Ag4MgCdGe2Te8 in P-4; r2SCAN meta-GGA; ρ: 5.60 g/cc; formation energy with respect to competing phases: 2 meV/atom; cohesion energy: 2.78 eV atom⁻¹
Ru2PaY2 in #15; anisotropic Eliashberg theory in r2SCAN; anisotropic Eliashberg Tc (r2SCAN): 10.5 K
AlRu4Fe4Si7 in #215; r2SCAN meta-GGA; average volume per atom: 11.4 Å³/atom
ZrSc4N4 in #87; r2SCAN meta-GGA; magnetic moment per atom: 0.00 Bohr magnetons per atom